Relaxed structures from a DFT study of an O vacancy near the interface of amorphous SiO2 on β-Ga2O3(010)

They can include metastable forms and reference structures, such as a clean host or a free molecule. Learned potentials proposed many of the starting structures, and made any amorphous part.

A periodic cell (Ga64O175Si40, charge +2), relaxed in r2SCAN:
279
Lattice="12.2476 0 0 -2.7362 11.2917 0 0 0 24.9266" pbc="T T T"
O 1.235 3.154 0.173
O 8.671 5.1 0.29
O 9.894 2.709 0.434
Ga 9.857 6.633 0.352
Ga 6.714 5.191 0.522
O 7.737 10.524 0.491
Ga 4.088 0.838 0.696
O 5.309 4.146 0.703
Ga 0.206 4.546 0.69
O 8.451 8.041 0.715
O 6.133 1.277 0.794
O 4.59 7.034 0.776
O 3.938 9.581 0.758
O 1.119 6.11 0.877
Ga 5.542 10.324 0.946
O 2.172 0.634 0.998
O 0.506 8.763 0.964
Ga -2.235 11.232 0.987
Ga 2.878 6.403 1.211
O -1.512 6.767 1.991
Ga 4.471 3.798 2.215
O -0.74 4.086 2.232
Ga 0.391 7.432 2.201
Ga 2.892 9.516 2.214
O -2.241 9.782 2.171
O -0.033 1.184 2.311
O 3.775 2.098 2.328
O 6.918 5.914 2.282
O 6.345 8.93 2.303
O 1.763 10.922 2.339
O 8.368 0.177 2.435
Ga 7.086 1.516 2.386
O 7.821 3.206 2.355
Ga 9.729 3.363 2.409
Ga 5.645 7.218 2.413
Ga 1.871 1.745 2.458
O 3.175 5.107 2.47
O 2.421 7.693 2.511
Ga 8.291 9.029 2.456
Ga 7.234 4.556 3.744
O 9.229 4.79 3.731
Ga 9.882 6.528 3.666
Ga -1.098 9.907 3.685
Ga 11.223 0.854 3.798
O 9.991 2.213 3.847
O 5.417 3.962 3.816
Ga 0.272 4.256 3.792
O 0.866 6.011 3.839
O 8.602 7.841 3.833
O 0.011 8.461 3.771
O 3.978 9.62 3.803
O 2.263 0.368 3.876
Ga 4.293 0.641 3.88
O 6.115 1.266 3.909
O 1.539 2.938 3.857
O 4.715 6.914 3.934
Ga 5.802 10.211 3.902
O 7.821 10.397 3.851
Ga 2.865 6.287 3.992
O 7.745 3.152 5.346
Ga 4.386 3.695 5.321
O -0.714 3.992 5.32
O -1.465 6.671 5.282
Ga 0.359 7.305 5.333
Ga 3.001 9.343 5.331
O -2.064 9.659 5.281
O 8.357 0.041 5.428
O -0.061 1.053 5.363
Ga 7.127 1.404 5.433
Ga 1.776 1.654 5.354
O 3.763 1.928 5.351
Ga 9.704 3.387 5.373
O 3.149 5.06 5.431
O 7.009 5.662 5.35
Ga 5.781 7.018 5.441
O 2.352 7.583 5.408
O 6.361 8.801 5.362
Ga 8.356 9.044 5.375
O 1.737 10.677 5.377
O 9.944 2.144 6.84
Ga 0.325 4.167 6.826
O 9.199 4.678 6.836
Ga 9.796 6.442 6.833
O 8.581 7.824 6.849
Ga -1.074 9.801 6.833
O 2.276 0.278 6.877
Ga 4.262 0.529 6.91
Ga 11.195 0.814 6.893
O 6.085 1.116 6.924
O 1.555 2.809 6.853
O 5.37 3.844 6.878
Ga 7.214 4.425 6.854
O 0.902 5.931 6.9
O 0.105 8.406 6.893
O 3.988 9.505 6.888
Ga 5.834 10.093 6.888
O 7.853 10.343 6.89
Ga 2.913 6.222 6.955
O 4.782 6.814 6.969
Ga 1.781 1.562 8.315
O 7.68 3.023 8.348
Ga 9.709 3.269 8.341
O -0.692 3.9 8.328
O -0.043 0.951 8.436
O 3.77 1.848 8.405
Ga 4.383 3.631 8.422
O -1.502 6.569 8.427
Ga 0.354 7.183 8.418
O 2.37 7.523 8.409
O 6.364 8.773 8.41
Ga 8.357 9.02 8.353
Ga 2.983 9.281 8.421
O -2.056 9.582 8.39
O 5.607 11.288 8.406
Ga 7.044 1.289 8.482
O 3.192 5.029 8.464
O 6.973 5.556 8.453
Ga 5.816 6.98 8.505
O 1.725 10.621 8.47
O 9.218 4.525 9.716
O 1.553 2.755 9.764
Ga 0.334 4.118 9.815
O 8.525 7.741 9.811
O 10.047 2.086 9.891
Ga 7.213 4.29 9.902
O 0.953 5.846 9.93
Ga 2.931 6.253 9.949
Ga 9.684 6.306 9.923
O 3.966 9.583 9.949
Ga -1.05 9.672 9.936
Ga 5.824 10.097 9.854
O 2.288 0.162 9.983
Ga 4.226 0.534 9.975
Ga 11.252 0.747 10.012
O 6.068 1.05 10.046
O 5.369 3.758 10.004
O 4.783 6.957 10.009
O -0.036 8.18 9.997
O 7.819 10.323 9.95
Ga 1.858 1.76 11.324
O 7.79 3.128 11.284
Ga 9.715 3.324 11.297
O 2.43 7.532 11.319
Ga 8.162 8.753 11.328
O 3.735 1.8 11.374
O -0.6 3.811 11.389
O -2.31 9.574 11.391
O 8.254 0.072 11.492
Ga 4.185 3.53 11.474
O 3.644 5.214 11.475
O 6.975 5.738 11.535
O 6.282 9.031 11.542
Ga 3.062 9.213 11.533
O 0.145 0.84 11.612
Ga 7.065 1.487 11.565
Ga 0.636 7.087 11.612
O 9.664 5.85 11.745
Ga 5.195 6.338 11.685
O 1.586 10.333 11.767
O 1.789 3.243 12.43
Si 8.277 6.161 12.542
Si -2.199 10.772 12.488
O -0.097 8.414 12.641
Si 5.572 10.117 12.582
Si 0.425 4.088 12.71
O 0.617 5.664 12.788
O 8.178 7.727 12.846
O 9.799 2.394 12.873
Si 0.539 9.835 12.946
O 4.126 9.578 12.953
O -0.665 10.991 12.956
O 6.05 1.547 13.072
O 5.201 4.046 13.472
O 4.777 6.645 13.473
O 9.036 10.432 13.667
O 8.23 5.254 13.884
O 6.433 10.562 13.853
O -0.241 3.367 14.005
Si 10.609 2.587 14.234
Si 5.878 2.658 14.173
Si 4.874 5.388 14.413
O 1.18 9.705 14.438
Si 7.805 10.877 14.63
O 7.217 3.07 14.944
O 10.784 1.137 14.972
Si 8.367 4.21 15.105
O 4.691 2.373 15.259
O 9.785 3.518 15.266
O 3.451 4.809 15.39
O 1.563 7.148 15.525
O 5.89 5.578 15.622
Si 1.39 8.806 15.751
O 7.758 9.993 15.98
Si 3.899 3.272 16.316
Si 2.512 6.063 16.264
O 2.774 9.3 16.416
O 8.175 4.955 16.541
O 5.296 8.982 16.488
O 7.432 7.475 16.701
Si 6.945 5.954 16.814
O 3.768 6.881 16.844
Si 6.864 8.977 16.85
O 2.653 2.445 16.876
O 0.247 9.115 16.865
Si 3.934 8.486 17.162
O 1.769 5.076 17.304
O 4.866 3.724 17.5
O 10.696 2.476 17.761
O 2.707 0.134 18.162
Si 2.411 1.696 18.314
O 6.333 5.667 18.289
Si 0.091 9.815 18.326
O 6.847 9.41 18.396
Si 11.598 1.517 18.722
O 0.859 1.952 18.725
O 8.22 2.077 18.665
O 8.68 11.238 18.676
Si 5.479 4.416 18.848
Si 1.199 5.466 18.805
O 3.747 8.601 18.771
Si 9.586 2.905 18.864
O -0.399 5.308 18.869
O 1.597 7.019 18.867
O -1.263 9.229 18.977
O 1.345 9.525 19.32
O 9.519 4.385 19.439
O 3.273 2.429 19.454
Si 7.722 10.172 19.474
Si 2.353 8.273 19.559
O 6.34 3.382 19.743
O 4.278 4.854 19.82
O 9.995 6.925 19.835
Si 10.651 5.472 19.942
Si 7.187 2.041 19.974
O 1.773 4.535 19.991
O 10.601 2.024 20.071
Si 10.138 8.504 20.135
O 8.653 9.124 20.228
O 6.258 0.776 20.322
Si 3.168 3.787 20.368
O 6.772 11.007 20.485
O 2.581 7.803 21.071
Si 9.632 1.143 21.239
O 8.312 2.071 21.158
O -1.047 5.199 21.442
O -1.439 8.764 21.569
Si 5.616 0.325 21.789
O 4.098 0.839 21.817
O 3.379 3.378 21.899
O 3.155 10.054 22.018
Si 2.808 8.547 22.495
O 10.24 1.022 22.656
Si 3.414 1.969 22.795
O -0.139 3.16 22.848
O 6.424 1.108 22.938
O 1.848 1.536 22.926
O 9.556 3.898 22.94
Si 11.099 4.418 22.857
Si -1.929 8.75 23.104
O 4.075 7.777 23.2
O 8.774 9.344 23.281
O 1.476 8.403 23.394
O 10.229 7.255 23.644
Si 0.75 2.226 23.856
O -0.905 9.672 23.941
O 6.367 6.332 24.016
O 4.05 2.144 24.228
Si 5.274 7.477 24.223
O 7.505 3.024 24.254
O -0.97 5.115 24.328
O 6.218 8.864 24.33
Si 7 1.475 24.363
Si 8.956 3.69 24.416
Si 0.67 9.409 24.446
O 1.514 10.745 24.423
O -0.166 0.993 24.482
Ga 10.197 0.967 24.471
O 8.344 0.528 24.629
Si 7.835 9.1 24.557

A periodic cell (Ga64O175Si40, charge +1, net moment 1 μB), relaxed in r2SCAN:
279
Lattice="12.2476 0 0 -2.7362 11.2917 0 0 0 24.9266" pbc="T T T"
O 1.213 3.118 0.131
O 8.744 5.135 0.342
O 9.936 2.72 0.424
Ga 6.731 5.125 0.548
Ga 9.796 6.724 0.464
O 7.642 10.511 0.512
Ga 0.216 4.548 0.616
Ga 4.119 0.911 0.71
O 6.125 1.348 0.817
O 5.263 4.183 0.786
O 4.598 7.049 0.799
O 8.414 8.064 0.763
O 3.974 9.627 0.771
O 1.128 6.11 0.888
O 2.213 0.673 1.015
O 0.593 8.804 0.987
Ga 5.571 10.377 0.977
Ga -2.166 11.226 1.004
Ga 2.89 6.401 1.235
O -1.49 6.817 2.04
O -0.724 4.126 2.195
Ga 0.424 7.457 2.219
Ga 2.898 9.539 2.209
O -2.228 9.789 2.181
O -0.003 1.19 2.309
Ga 4.47 3.833 2.318
O 6.935 5.912 2.296
O 6.337 8.946 2.344
Ga 7.096 1.545 2.41
O 3.786 2.127 2.371
O 7.833 3.237 2.372
Ga 9.747 3.401 2.399
Ga 5.664 7.221 2.426
O 1.795 10.967 2.35
O 8.369 0.206 2.482
Ga 1.883 1.774 2.476
O 3.161 5.126 2.523
O 2.445 7.71 2.521
Ga 8.275 9.078 2.481
O 9.248 4.823 3.742
Ga 9.888 6.567 3.693
Ga -1.081 9.938 3.706
Ga 11.235 0.891 3.789
O 10.013 2.254 3.838
Ga 0.279 4.301 3.767
Ga 7.245 4.58 3.777
O 0.872 6.053 3.848
O 8.606 7.88 3.845
O 0.046 8.509 3.783
O 3.963 9.645 3.817
O 2.279 0.402 3.892
Ga 4.308 0.678 3.895
O 6.123 1.31 3.932
O 1.538 2.974 3.859
O 5.422 3.996 3.906
Ga 5.783 10.223 3.93
O 7.826 10.435 3.863
Ga 2.878 6.319 4.03
O 4.731 6.929 3.952
O -0.043 1.087 5.349
O -0.697 4.037 5.307
O -1.448 6.724 5.289
Ga 2.983 9.38 5.342
O -2.051 9.703 5.294
Ga 1.79 1.7 5.362
O 3.775 1.974 5.389
O 7.756 3.192 5.356
Ga 9.722 3.429 5.368
Ga 4.408 3.738 5.441
O 7.026 5.702 5.367
Ga 0.378 7.35 5.352
O 2.358 7.617 5.421
O 6.347 8.835 5.37
Ga 8.356 9.094 5.376
O 1.739 10.729 5.397
O 8.345 0.065 5.451
Ga 7.137 1.445 5.453
O 3.157 5.094 5.476
Ga 5.783 7.047 5.469
O 9.961 2.176 6.822
O 1.559 2.868 6.848
Ga 0.328 4.222 6.824
O 9.23 4.708 6.831
Ga 9.781 6.484 6.81
O 8.57 7.864 6.82
Ga -1.05 9.856 6.843
O 2.297 0.343 6.896
Ga 4.273 0.594 6.934
Ga 11.202 0.841 6.865
O 6.09 1.18 6.945
Ga 7.228 4.477 6.881
O 0.912 5.975 6.909
O 0.137 8.466 6.907
O 3.959 9.535 6.904
Ga 5.806 10.109 6.909
O 7.837 10.378 6.882
O 5.383 3.897 7.002
Ga 2.928 6.235 7.013
O 4.789 6.828 7
Ga 1.794 1.659 8.308
O 7.738 3.057 8.349
Ga 9.741 3.302 8.333
O -0.677 3.922 8.326
Ga 8.332 9.047 8.328
O 8.307 0.013 8.428
O -0.01 0.965 8.386
O 7.106 5.644 8.419
O -1.483 6.613 8.367
Ga 0.365 7.21 8.433
O 2.359 7.545 8.444
O 6.321 8.79 8.397
Ga 2.946 9.315 8.435
O -2.063 9.601 8.369
Ga 7.049 1.342 8.506
O 3.771 1.949 8.491
O 3.165 5.044 8.521
Ga 5.833 6.973 8.545
O 1.721 10.689 8.485
Ga 4.462 3.734 8.643
O 8.498 7.761 9.735
O 10.077 2.04 9.825
O 1.448 2.74 9.829
O 9.331 4.526 9.785
Ga 11.27 0.7 9.931
Ga 0.265 4.139 9.866
Ga 7.379 4.323 9.908
Ga 9.718 6.361 9.852
Ga -1.076 9.666 9.919
Ga 5.786 10.098 9.859
O 7.813 10.315 9.883
O 2.264 0.155 9.963
Ga 4.202 0.609 10.001
O 6.014 1.159 10.037
O 0.888 5.854 9.962
Ga 2.913 6.252 10.019
O -0.048 8.197 10.02
O 3.934 9.56 9.964
O 5.53 4.079 10.13
O 4.819 6.847 10.064
Ga 1.761 1.59 11.267
O 7.855 3.031 11.256
Ga 9.724 3.097 11.316
Ga 8.124 8.732 11.271
O 3.607 1.82 11.428
O -0.67 3.758 11.448
O 3.52 5.071 11.45
Ga 5.364 5.712 11.437
O 7.308 5.678 11.437
O 2.368 7.504 11.354
O 9.92 9.538 11.368
O 8.142 0.069 11.507
O 6.288 9.096 11.493
O 0.051 0.783 11.589
Ga 6.965 1.496 11.6
Ga 3.058 9.158 11.558
O 9.941 6.248 11.651
Ga 0.557 7.092 11.652
O 1.616 10.366 11.763
Ga 3.433 3.465 12.175
Si 8.52 6.265 12.464
Si -2.249 10.723 12.469
O 1.629 3.109 12.557
Si 5.547 10.104 12.576
O -0.016 8.465 12.732
Si 0.276 4.068 12.799
O 0.57 5.621 12.799
O 8.164 7.78 12.825
O -0.706 11.04 12.847
O 9.825 2.184 12.896
Si 0.552 9.93 12.948
O 4.135 9.492 12.979
O 5.927 1.456 13.085
O 5.234 6.11 13.261
O 9.051 10.394 13.689
O 4.515 3.627 13.79
O 8.752 5.352 13.78
O 6.429 10.558 13.83
O -0.409 3.383 14.095
Si 5.798 2.57 14.192
Si 10.514 2.457 14.311
O 7.102 3.467 14.284
Si 4.52 5.261 14.383
O 1.088 10.026 14.483
Si 7.796 10.78 14.646
O 2.973 5.533 14.794
Si 8.352 4.28 14.901
O 10.776 1.03 15.063
O 9.544 3.294 15.301
O 1.312 7.527 15.591
O 5.434 2.021 15.667
O 5.356 5.148 15.763
Si 1.272 9.145 15.822
O 7.738 9.771 15.898
Si 2.352 6.361 16.054
O 7.908 4.957 16.299
O 6.824 7.3 16.404
O 2.68 9.601 16.489
O 5.21 9.327 16.609
Si 6.564 5.75 16.654
O 3.633 7.15 16.694
Si 6.744 8.863 16.778
O 0.162 9.527 16.94
Si 4.909 1.598 17.103
O 3.3 1.685 17.146
O 1.689 5.309 17.129
Si 3.839 8.699 17.152
O 0.831 1.907 18.157
O 6.182 5.407 18.207
O 10.546 2.168 18.278
O 5.491 2.689 18.34
O 7.085 8.996 18.339
O 8.793 10.986 18.341
Si 2.343 1.462 18.453
Si 0.02 9.723 18.542
O 7.969 2.169 18.56
Si 1.13 5.563 18.652
Si 11.76 1.233 18.793
O -0.475 5.461 18.765
O 3.743 8.676 18.775
O 1.606 7.074 18.909
O -0.445 11.222 18.877
O -1.102 8.693 19.035
Si 9.363 2.75 19.187
Si 5.57 4.299 19.152
O 9.476 4.342 19.323
Si 7.895 9.996 19.285
O 1.385 9.557 19.402
Si 6.694 2.136 19.527
O 2.982 2.338 19.628
Si 2.388 8.299 19.591
O 1.663 4.578 19.837
O 4.166 4.686 19.75
Si 10.611 5.351 19.89
O 9.851 6.741 20.12
O 8.809 9.108 20.246
O 6.942 10.885 20.247
O 6.532 3.591 20.258
Si 10.186 8.303 20.259
O 6.325 0.843 20.359
O 11.713 1.202 20.434
Si 2.95 3.766 20.372
O 9.33 2.148 20.694
Si 10.241 0.865 21.124
O 2.673 7.864 21.103
O -0.975 4.917 21.315
O -1.367 8.672 21.663
O 4.192 0.979 21.832
Si 5.693 0.419 21.85
O 3.201 3.459 21.931
O 3.212 10.143 22.088
Si 2.865 8.614 22.524
O 10.139 0.606 22.665
Si 3.408 2.039 22.814
O -0.242 2.907 22.824
Si 11.109 4.251 22.77
O 6.536 1.249 22.934
O 9.528 3.859 22.933
O 1.895 1.463 22.973
O 4.089 7.782 23.231
Si -1.863 8.744 23.189
O 8.831 9.312 23.345
O 1.517 8.481 23.401
O 10.35 7.276 23.803
Si 0.747 2.131 23.855
O 6.364 6.273 24.048
O -0.865 9.726 23.996
O 4.074 2.227 24.233
O -0.861 5.025 24.164
Si 5.293 7.445 24.238
O 6.233 8.819 24.291
Ga 10.198 0.947 24.427
Si 7.021 1.577 24.408
O 7.501 3.147 24.371
Si 9.009 3.736 24.439
O 1.549 10.819 24.436
O -0.158 0.896 24.497
Si 0.721 9.469 24.47
Si 7.818 9.105 24.565
O 8.339 0.631 24.712

A periodic cell (Ga64O175Si40, charge +1, net moment 1 μB), relaxed in r2SCAN:
279
Lattice="12.2476 0 0 -2.7362 11.2917 0 0 0 24.9266" pbc="T T T"
O 1.21 3.106 0.136
O 8.739 5.125 0.333
O 9.931 2.715 0.419
Ga 6.73 5.129 0.547
Ga 9.78 6.722 0.482
O 7.644 10.511 0.519
Ga 0.215 4.545 0.606
Ga 4.118 0.908 0.708
O 6.123 1.342 0.799
O 5.27 4.177 0.784
O 4.596 7.046 0.798
O 8.406 8.063 0.773
O 3.969 9.621 0.774
O 1.123 6.107 0.89
O 2.211 0.668 1.016
O 0.598 8.8 0.983
Ga 5.565 10.374 0.975
Ga -2.17 11.223 1.01
Ga 2.885 6.404 1.234
O -1.496 6.818 2.05
O -0.729 4.128 2.187
Ga 0.419 7.457 2.219
Ga 2.893 9.539 2.211
O -2.23 9.787 2.187
O -0.005 1.192 2.311
Ga 4.47 3.835 2.315
O 6.936 5.917 2.293
O 6.332 8.948 2.348
O 1.793 10.97 2.349
Ga 7.091 1.547 2.395
O 3.784 2.13 2.367
O 7.831 3.239 2.367
Ga 9.744 3.402 2.395
Ga 5.661 7.223 2.425
O 8.365 0.208 2.477
Ga 1.881 1.778 2.471
O 3.162 5.129 2.52
O 2.442 7.71 2.522
Ga 8.271 9.082 2.488
O 9.246 4.825 3.741
Ga 9.884 6.571 3.704
Ga -1.082 9.943 3.71
Ga 11.233 0.895 3.791
O 10.011 2.259 3.837
Ga 0.275 4.305 3.759
Ga 7.244 4.582 3.776
O 0.868 6.057 3.848
O 0.044 8.513 3.784
O 3.96 9.649 3.818
O 2.279 0.407 3.891
Ga 4.307 0.683 3.893
O 6.123 1.317 3.922
O 1.536 2.978 3.854
O 5.421 4.001 3.903
O 8.602 7.885 3.852
Ga 5.779 10.229 3.929
O 7.823 10.441 3.865
Ga 2.876 6.324 4.027
O 4.729 6.933 3.951
O -0.044 1.094 5.35
O -0.698 4.043 5.303
O -1.45 6.729 5.297
Ga 2.982 9.386 5.345
O -2.051 9.709 5.298
O 8.344 0.071 5.449
Ga 7.135 1.451 5.446
Ga 1.789 1.707 5.358
O 3.775 1.981 5.386
O 7.755 3.198 5.355
Ga 9.721 3.435 5.367
Ga 4.407 3.745 5.438
O 7.026 5.708 5.365
Ga 0.376 7.355 5.355
O 2.357 7.623 5.422
O 6.347 8.841 5.372
Ga 8.355 9.1 5.382
O 1.74 10.737 5.397
O 3.155 5.1 5.475
Ga 5.783 7.053 5.466
O 9.961 2.184 6.824
O 1.558 2.876 6.845
Ga 0.327 4.23 6.819
O 9.23 4.715 6.832
Ga 9.78 6.492 6.821
O 8.57 7.873 6.828
Ga -1.05 9.864 6.848
O 2.297 0.351 6.897
Ga 4.273 0.603 6.931
Ga 11.202 0.849 6.868
O 6.091 1.189 6.94
Ga 7.229 4.485 6.879
O 0.909 5.984 6.909
O 0.135 8.473 6.911
O 3.959 9.544 6.907
Ga 5.807 10.117 6.909
O 7.838 10.387 6.884
O 5.383 3.907 6.998
Ga 2.926 6.245 7.009
O 4.788 6.837 6.996
Ga 1.794 1.67 8.306
O 7.738 3.067 8.35
Ga 9.742 3.311 8.334
O -0.675 3.931 8.324
Ga 8.334 9.058 8.334
O 8.308 0.023 8.427
O -0.01 0.976 8.389
O 7.106 5.654 8.418
O -1.484 6.62 8.379
Ga 0.364 7.219 8.438
O 2.358 7.557 8.443
O 6.324 8.801 8.4
Ga 2.948 9.326 8.44
O -2.06 9.613 8.376
Ga 7.049 1.352 8.502
O 3.771 1.96 8.487
O 3.163 5.055 8.518
Ga 5.835 6.984 8.538
O 1.723 10.7 8.486
Ga 4.46 3.746 8.637
O 8.504 7.773 9.745
O 10.078 2.055 9.832
O 1.454 2.75 9.828
O 9.33 4.536 9.786
Ga 11.271 0.715 9.936
Ga 0.272 4.15 9.861
Ga 7.375 4.332 9.906
Ga 9.72 6.37 9.869
Ga -1.074 9.678 9.927
Ga 5.787 10.111 9.861
O 7.815 10.329 9.885
O 2.269 0.166 9.968
Ga 4.205 0.626 9.995
O 6.017 1.171 10.036
O 0.893 5.867 9.959
Ga 2.912 6.268 10.014
O -0.05 8.205 10.026
O 3.934 9.577 9.969
O 5.525 4.091 10.126
O 4.816 6.865 10.053
Ga 1.768 1.603 11.269
O 7.852 3.049 11.26
Ga 9.725 3.124 11.317
Ga 8.127 8.747 11.277
O 3.615 1.833 11.426
O -0.658 3.771 11.446
O 3.522 5.092 11.449
Ga 5.361 5.736 11.428
O 7.297 5.692 11.434
O 2.372 7.522 11.351
O 9.922 9.553 11.376
O 8.147 0.086 11.508
O 6.291 9.112 11.496
O 0.056 0.798 11.593
Ga 6.968 1.511 11.6
Ga 3.06 9.176 11.567
O 9.925 6.232 11.671
Ga 0.565 7.113 11.657
O 1.619 10.376 11.786
Ga 3.45 3.481 12.163
Si 8.5 6.272 12.475
Si -2.245 10.739 12.477
O 1.646 3.126 12.554
Si 5.552 10.122 12.579
O -0.016 8.478 12.742
Si 0.291 4.084 12.793
O 0.581 5.638 12.796
O 8.16 7.792 12.829
O 9.821 2.232 12.909
O -0.702 11.055 12.856
O 4.141 9.508 12.984
Si 0.555 9.941 12.97
O 5.929 1.467 13.086
O 5.236 6.155 13.247
O 9.053 10.413 13.695
O 4.543 3.661 13.777
O 8.694 5.364 13.801
O 6.434 10.581 13.831
O -0.386 3.4 14.093
Si 5.797 2.564 14.207
Si 10.527 2.492 14.317
O 7.122 3.42 14.36
Si 4.534 5.299 14.368
O 1.075 10.035 14.509
Si 7.798 10.81 14.649
O 2.988 5.557 14.793
Si 8.354 4.287 14.937
O 10.782 1.059 15.059
O 9.582 3.342 15.321
O 1.315 7.552 15.618
O 5.348 1.991 15.665
O 5.391 5.184 15.741
Si 1.269 9.175 15.86
O 7.737 9.814 15.911
Si 2.359 6.383 16.055
O 7.915 4.966 16.337
O 6.851 7.331 16.369
O 2.678 9.617 16.527
O 5.213 9.34 16.617
Si 6.58 5.791 16.659
O 3.646 7.162 16.695
Si 6.749 8.886 16.776
Si 4.447 2.543 16.875
O 0.155 9.544 16.982
O 1.699 5.309 17.115
O 3.339 1.434 17.232
Si 3.844 8.71 17.164
O 0.855 1.857 18.212
O 6.162 5.483 18.213
O 10.539 2.105 18.266
O 5.449 2.802 18.284
O 7.088 8.977 18.34
O 8.812 10.945 18.375
Si 2.357 1.376 18.535
O 7.938 2.162 18.502
Si 1.137 5.549 18.641
Si 0.016 9.69 18.59
O -0.468 5.439 18.75
Si 11.761 1.197 18.814
O 3.757 8.663 18.789
O 1.621 7.054 18.91
O -0.485 11.159 19.022
O -1.087 8.623 19.051
Si 9.343 2.702 19.154
Si 5.576 4.36 19.164
O 9.49 4.293 19.295
Si 7.902 9.955 19.305
O 1.394 9.529 19.428
Si 6.65 2.149 19.451
O 3.03 2.347 19.616
Si 2.403 8.276 19.6
O 1.672 4.556 19.818
O 4.178 4.721 19.8
Si 10.617 5.304 19.873
O 9.845 6.684 20.124
O 6.545 3.595 20.218
O 6.268 0.866 20.297
Si 10.187 8.244 20.267
O 8.808 9.046 20.253
O 6.946 10.835 20.27
Si 2.962 3.769 20.378
O 11.687 1.192 20.452
O 9.279 2.096 20.658
Si 10.213 0.841 21.126
O 2.687 7.835 21.109
O -0.962 4.868 21.292
O -1.37 8.623 21.671
Si 5.684 0.424 21.81
O 4.182 0.977 21.827
O 3.184 3.451 21.937
O 3.201 10.145 22.043
Si 2.869 8.618 22.513
O 10.115 0.609 22.67
Si 3.404 2.031 22.817
O -0.242 2.881 22.825
Si 11.117 4.228 22.758
O 6.541 1.236 22.901
O 9.532 3.847 22.924
O 1.896 1.446 22.983
O 4.098 7.801 23.231
Si -1.863 8.725 23.196
O 1.525 8.484 23.395
O 8.833 9.303 23.352
O 10.348 7.266 23.826
Si 0.746 2.116 23.86
O 6.364 6.279 24.048
O -0.86 9.715 23.986
O -0.843 5.015 24.14
O 4.077 2.225 24.231
Si 5.293 7.45 24.24
O 7.499 3.133 24.35
O 6.233 8.825 24.301
Ga 10.193 0.943 24.43
Si 7.015 1.563 24.383
Si 9.003 3.725 24.427
O 1.548 10.817 24.434
O -0.162 0.883 24.499
Si 0.724 9.466 24.465
Si 7.819 9.106 24.572
O 8.332 0.619 24.703
